Computed values

| Formula | Space group | Theory | Result |
|---|---|---|---|
| Ag2CrO4 | Fd-3m, cubic | r2SCAN shifted to the HSE06 gap | n(0) 2.53; ε∞ 6.40; n(589 nm) 2.82; energy at which direct absorption first reaches 1 per micrometre 2.50 eV; theoretical onset energy in excess of the band gap Eg 0.00 eV; energy at which direct absorption first reaches 10 per micrometre 2.63 eV |
| CmCl5 | P-1, triclinic | r2SCAN+rVV10 | intralayer electron effective mass 7.5 m_0; DOS effective mass md* of the conduction band 9.5 m_0; Nc at 300 K 7.4e+20 cm⁻³; separation between the lowest conduction band and the next one of the same spin 0.00 eV; effective mass (holes) 5.7 m_0; hole eff. mass (in-plane) 4.6 m_0 |